DFT results

## SiBrCl on Si-terminated TiSi(210) (b < c < a setting)
optB88-vdW//rev-vdW-DF2 results
remark: the same calculation in rev-vdW-DF2 missed its lab check
formation energy ΔEf with respect to gaseous HCl, SiH4, HBr and H2: -2.80 eV

## c-indium sesquioxide, gold interstitial, in the growth that favours it most, with chemical potentials relative to the elements of 0 eV for Au
r2SCAN with HSE06 band edges results
remark: a lower state may be missing; an unsure finite-size correction; not checked against measurements
defect formation energy at the valence band maximum (q = +4): -0.17 eV
defect formation energy at the valence band maximum (q = +3): 0.26 eV

## pair of neutral O and W atoms in vacuum, lowest electronic state found, classical scattering by the repulsive part of the potential, by centre-of-mass energy
scalar-relativistic MP2 results
remark: not checked against measurements
diffusion cross section at 100 eV: 2.70 Å²
diffusion cross section at 300 eV: 1.72 Å²
diffusion cross section at 1000 eV: 0.912 Å²
diffusion cross section at 3000 eV: 0.445 Å²

## gas-phase dissociative ionization e⁻ + GeMe3(CF3) → GeMe3 + CF3⁺ + 2 e⁻
ωB97M-V//ωB97X-D3(BJ) results
remark: not checked against measurements
reaction threshold energy from thermochemistry at 0 K: 12.52 eV

## monoclinic hafnium dioxide (space group P2_1/c), substitutional scandium impurity at the hafnium site, charge 0, spin 1/2, about C1 symmetry, nucleus: O with 2 Hf at 2.02 to 2.10 Å and 1 Sc at 2.05 Å, 2.76 Å from the atom with the most spin
HSE06 results
remark: a lower, rearranged state exists
smallest-magnitude principal value of the ¹⁷O hyperfine tensor: -0.22 MHz
principal component of A(¹⁷O) with the second-largest magnitude: -0.39 MHz
oxygen-17 hyperfine interaction tensor eigenvalue farthest from zero: -17.6 MHz
core correction A1c to the ¹⁷O Fermi-contact hyperfine coupling: 4.73 MHz

## an O vacancy in amorphous In-Ga-Zn oxide (In:Ga:Zn = 2:1:2), 161-atom sample no. 6
HISS + transition-state theory with r2SCAN prefactors results
remark: a learned potential made the glass; not checked against measurements; the highest saddle's energy is only estimated; corrected for the glass's own relaxation
activation energy for defect diffusion (charge +2, 100–400 °C): 1.67 eV
log10 of the diffusion pre-exponential factor D0 in cm²/s, charge state +2, 100 to 400 °C: -1.7

## amorphous Al2O3 surface with an OH density of 7.2 nm⁻², reaction O-[C3H9Si]* + GaMe3 → O-GaMe2* + [C3H9Si]Me (GaMe3 = trimethylgallium) at a full inhibitor layer of (dimethylamino)trimethylsilane (bound by SiMe3(NMe2) + H* → SiC3H9* + C2H7N; 2.7 per nm²), less one molecule per cell,, 1.11 nm² cell
r2SCAN+rVV10 results
remark: not checked against measurements; one patch of a glass that a learned potential made; the slab has a lower form
ΔE_rxn (separated reactants → adsorbed products): 0.07 eV
reaction energy between isolated reactants and isolated products: 0.61 eV

## otherwise H-covered 4H-SiC(000-1) with bilayer steps, reaction B(CH3)3(g) → B(CH3)2* + CH3* (dissociative adsorption; B(CH3)2 goes to the C atom and CH3 to the Si atom) at an atom of a step's edge and the lower terrace's nearest (bare Si and bare C), 2.62 nm² cell
HSE06-D3(BJ)//r2SCAN+rVV10 results
remark: not checked against measurements
overall reaction energy, from the separated reactants to the product: -2.27 eV

## gaseous SeS2, name: selenium disulfide
ωB97M-V//ωB97X-D3(BJ) results
remark: spin-contaminated
2S+1 (ground state): 1

## B-O bond-breaking reaction in wet etching of borosilicate glass (modeled as a B(OH)2-OSi(OH)3 cluster) by aqueous HCl, 3 further explicit waters, etchant at 1 mol/L, its parts already together, associative path
ωB97M-V/C-PCM//B3LYP-D4 results
remark: this method missed its lab check
ΔGRC relative to isolated reactants (T = 25 °C): 7.7 kJ mol⁻¹
activation free energy from the separated reactants to the first transition state (B–Cl bond formation) at 25 °C: 73.9 kJ mol⁻¹
ΔG for forming the first intermediate, an adduct, from the separate reactants at 25 °C: 64.8 kJ mol⁻¹
ΔG(separated reactants → adduct Int2) at 25 °C: 76.0 kJ mol⁻¹
free energy of the third transition state (B-O bond breaking) with respect to the isolated reactants at 25 °C: 88.1 kJ mol⁻¹
ΔG of the product complex vs. separated reactants (25 °C): 74.4 kJ mol⁻¹

## elementary step H2* → 2H* on Mo(110) in the presence of 7.1 CO* per nm², 1.12 nm² cell
harmonic transition-state theory on rev-vdW-DF2 results
remark: this method missed its lab check on clean surfaces' barriers
log10 of the forward rate coefficient in s⁻¹ at 200 °C: 12.4
log10 of the forward rate coefficient in s⁻¹ at 300 °C: 12.5
log10 of the forward rate coefficient in s⁻¹ at 400 °C: 12.6
300 °C reverse rate constant per site at unit coverages, log10(k/s⁻¹): 5.5
decadic logarithm of the reactive sticking coefficient at 300 °C in the absence of blocking by the layer: -0.7

## molecular O2 interstitial defect in amorphous GaZnO (Ga/Zn = 2/1), charge -1, as a superoxide ion, with O bonded to Zn at 2.26 Å, and O bonded to Ga at 2.13 Å, Zn at 2.28 Å
r2SCAN results
remark: a learned potential made the glass
O–O bond distance: 1.322 Å
highest harmonic vibrational frequency of the defect atoms (host fixed): 1193 cm⁻¹
avg. Bader charge per atom of that O: -0.39 e

## amorphous SiO2 surface with an OH density of 4.1 nm⁻², reaction O-H* + TiBr4 → O-TiBr3* + HBr, 1.45 nm² cell, gas at 10 Pa
transition-state theory on optB88-vdW//r2SCAN+rVV10 results
remark: r2SCAN+rVV10 missed its lab check on sticking probabilities; a higher saddle may lie on the way; a lower path may exist; one patch of a glass that a learned potential made; the adsorbed and transition states count from slightly different forms of the surface; the slab has a lower form
log10 of the net rate per site in s⁻¹ at 150 °C, for this reaction in the absence of competing ones: 2.0
log10 of the net rate per site in s⁻¹ at 250 °C, for this reaction in the absence of competing ones: 1.4
log10 of the net rate per site in s⁻¹ at 350 °C, for this reaction in the absence of competing ones: 1.0
log10 of the net rate per site in s⁻¹ at 450 °C, for this reaction in the absence of competing ones: 0.8

## AlMe2(OiPr) adsorbed on AlN(0001), with NH2 on three in four of the top Al atoms and NH3 on the rest, coverage 1.00 per nm², intact
r2SCAN+rVV10 results
remark: the slab has an unscreened polarization field
q_ads (Bader, net): 0.02 e
adsorption-induced vacuum level shift: 0.74 eV

## beta-Ga2O3 (space group C2/m), interstitial C, charge +3, spin 1/2, about Cs symmetry
DD-PBE0 on HSE06 geometries results
remark: this charge is never the stable one
spin population summed over all C atoms: 0.58 electrons
spin population summed over all Ga atoms: 0.07 electrons
spin population summed over all O atoms: 0.35 electrons

## gaseous IrO2F2⁺, singlet, cation of: difluorodioxoiridium
PBE0-D3(BJ)//ωB97X-D3(BJ) results
electronic energy of the triplet state with respect to the singlet state: 0.32 eV

## gaseous PtBr3, name: platinum tribromide
ωB97X-D3(BJ) results
E_ZPE: 0.065 eV

## aluminium (Al) (space group Fm-3m), (111) cleavage through a layer of substitutional Mg on Al sites, 3.63 Mg per nm² or 1 per 4 primitive cells of the plane, neutral cell, cut between atomic planes 2.30 Å apart
r2SCAN results
rigid decohesion energy at an opening of 2.2 Å: 1.562 J/m2
energy per unit area to pull the two halves far apart without relaxation: 1.755 J/m2

## β-Si3N4(0001) with 6.0 Cl and 6.0 NH per nm², recoil ejection of H from the surface, kick along the outward normal to the H atom, which has 1 H-N bond to the surface and lies 1.01 Å below the highest atom, 1.50 nm² cell at 0 K, one trajectory after a recoil of 5.4 eV
r2SCAN molecular dynamics results
maximum attractive force on the departing H atom: 5.26 eV/Å
H rise at F_max: 0.44 Å
angle between the flight direction and the surface normal as the H comes clear: 10 degrees
tangential kinetic energy of the hydrogen atom as it breaks free of the surface: 0.01 eV
total kinetic energy of the slab atoms at the moment the H comes clear: 0.13 eV
largest displacement of any substrate atom when the hydrogen atom breaks free of the surface: 0.11 Å

## w-ZnO, (0001) film at +1% biaxial strain
LDA results
remark: not checked against measurements
k_t²: 9.5 %

## low-density a-InGaZnO4 (ρ = 5.24 g/cm³), O atom (bonded to 1 Ga and 3 Zn; to 1 Ga and 2 Zn without the defect; 2.87 Å from the defect) at an O vacancy holding one H (charge +1; as H on metal; the missing O was bonded to 1 In, 2 Ga and 1 Zn; nearest metals Ga at 2.0 Å, Ga at 2.0 Å, Zn at 2.1 Å, In at 2.4 Å and Zn at 3.7 Å)
LAK on r2SCAN geometries results
remark: such values missed their lab check; a learned potential made the glass; the structure isn't a minimum in HSE06
¹⁷O quadrupole coupling C_Q (eQV_zz/h): -2.36 MHz

## wurtzite AlN:O with 6.25% anion-site substitution and 2.08% of cation sites vacant for charge compensation, stress-free, Al47N45O3 cell
r2SCAN results
remark: the same calculation in r2SCAN+rVV10 missed its lab check
electronic dielectric constant in the basal plane: 4.07
ε∞ (E ∥ c): 4.25

## the reaction CH2OH* → CHOH* + H* on Si-terminated tetragonal WSi2(112)
harmonic transition-state theory on optB88-vdW//rev-vdW-DF2 results
remark: the same calculation in rev-vdW-DF2 missed its lab check on barriers; the surface itself rearranges
300 °C reverse rate constant per site at unit coverages, log10(k/s⁻¹): 1.0

## amorphous In-Ga-Zn-O (In:Ga:Zn = 1:1:2), O atom (bonded to 1 In, 1 Ga and 1 Zn; 3.59 Å from the defect) at interstitial H (charge +1; as a hydroxyl; nearest metals Ga at 2.4 Å, Ga at 2.6 Å, In at 2.8 Å, Zn at 3.1 Å and In at 3.3 Å)
LAK on r2SCAN geometries results
remark: such values missed their lab check; a learned potential made the glass
¹⁷O quadrupole coupling C_Q (eQV_zz/h): 5.01 MHz

## TiN(111) capped with a complete F layer in place of the next N layer, (dimethylamino)trimethylsilane adsorbed, 0.93 nm² cell
optB88-vdW//r2SCAN+rVV10 results
remark: not checked against measurements
molecular adsorption energy (negative if bound): -0.65 eV

## bare Ru(0001) slab, reaction Ru(EtCp)2 → C14H17Ru* + H* (by C-H scission; Ru(EtCp)2 = bis(ethylcyclopentadienyl)ruthenium) at a full inhibitor layer of aniline (bound by aniline → C6H6N* + ½ H2; 1.9 per nm²), less one molecule per cell,, 1.57 nm² cell
r2SCAN+rVV10 results
Bader atomic charge of the Ru atom taking part in the reaction, at the transition state: 0.10 e
Bader atomic charge of the C atom taking part in the reaction, at the transition state: -0.25 e
Bader atomic charge of the H atom taking part in the reaction, at the transition state: -0.01 e

## aluminum-doped In2O3 (Ia-3) containing 9.5×10²⁰ cm⁻³ of substitutional Al_In (3.12% of that sublattice), periodic array of neutral dopants, site beside 6 O, at the undoped r2SCAN lattice, site symmetry -3, no spin-orbit coupling
HSE06 on r2SCAN geometries results
remark: this method missed its lab check; another form is close in energy, and other methods may prefer it
theoretical ΔEg on doping (host-like band edges): -0.007 eV

## clean C54-TiSi2(001), C atom (bonded to H, 2 C and Co, and to Ti of the surface; C-C 1.43 Å, C-Co 2.16 Å, C-surface Ti 2.33 Å) of intact adsorbed CoCp2, coverage 0.64 per nm²
RPBE ΔSCF on r2SCAN+rVV10 geometries results
remark: its lab check passed, but had no case like this; the thin slab distorts; the surface is metastable, as it has a lower form; partly dissociated, with a bond stretched by over 18%
C 1s XPS peak position on a Fermi-referenced binding-energy scale calibrated with one measured line: 284.59 eV

## the reaction Al(CH3)F2* → AlF2* + CH3* on Al-terminated Al3Ta(110)
harmonic transition-state theory on RPBE//rev-vdW-DF2 results
log10 of the forward rate coefficient in s⁻¹ at 200 °C: 2.2
log10 of the forward rate coefficient in s⁻¹ at 300 °C: 4.0
log10 of the forward rate coefficient in s⁻¹ at 400 °C: 5.3
300 °C reverse rate constant per site at unit coverages, log10(k/s⁻¹): 9.7
log10 of the reaction probability per gas-surface collision at 300 °C: -1.4

## MoCl5 on a tetragonal MoSi2(110) surface terminated by both Mo and Si atoms
r2SCAN+rVV10//rev-vdW-DF2 results
remark: the same calculation in rev-vdW-DF2 missed its lab check on binding energies
ΔG_ads (harmonic approximation, 200 °C, 10 Pa): -4.56 eV
ΔG_ads (harmonic approximation, 300 °C, 10 Pa): -4.27 eV
ΔG_ads (harmonic approximation, 400 °C, 10 Pa): -3.97 eV

## adsorbed CH3CH(CH3)NC(CH3)O on Cu(111)
rev-vdW-DF2 results
smallest bond length between O of the adsorbate and Cu of the surface: 2.11 Å
smallest bond length between N of the adsorbate and Cu of the surface: 2.03 Å
r_max(C–C), adsorbate-internal bonds: 1.53 Å
carbon–oxygen bond length in the adsorbate: 1.31 Å
max. C-N bond length (adsorbate): 1.47 Å

## amorphous In-Ga-Zn-O (In:Ga:Zn = 5:1:6), O atom (neighbours Zn at 2.03 Å (which has 4 O), In at 2.14 Å (3 O), In at 2.17 Å (5 O), In at 2.21 Å (6 O); 3.26 Å from the defect) at an O vacancy holding one H (charge 0; as H on metal; the missing O was bonded to 2 In and 2 Zn; nearest metals In at 2.0 Å, Zn at 2.0 Å, In at 2.2 Å, Zn at 2.7 Å and Ga at 3.6 Å)
LAK on r2SCAN geometries results
remark: not checked against measurements; a learned potential made the glass; this form is never the stable one in HSE06
¹⁷O isotropic hyperfine coupling constant: -44.4 MHz
¹⁷O hyperfine principal value (smallest in magnitude): -35.6 MHz
¹⁷O hyperfine coupling Ayy (intermediate-magnitude principal value): -35.9 MHz
¹⁷O HFC tensor principal value of greatest magnitude: -61.8 MHz